Simulation summary

r2SCAN+rVV10 gives an isolated Cr adatom on a 1T-SnS₂ monolayer (remark: may depend on the cell and k-mesh) a d_min(adatom–S) at the saddle point of the lowest-energy hopping path of 2.34 angstrom, a height above the topmost atom of the clean surface at the saddle point of the lowest-barrier hop of 0.99 angstrom, a Bader partial charge at the lowest-barrier hop's transition state of 0.96 e and an abs(μ_spin) on the adatom (Hirshfeld, easiest-hop saddle) of 4.18 Bohr magnetons.
r2SCAN+rVV10 predicts that a single Au adatom on monolayer WS2 under 1.5% of biaxial tension has a shortest distance to an S atom at the most stable adsorption site of 2.32 angstrom, a zad − z_top(clean) at the lowest-energy site of 2.28 angstrom, a Bader charge at the lowest-energy site of -0.08 e and an unsigned Hirshfeld spin moment of the adatom in its ground-state adsorption site of 0.68 Bohr magnetons.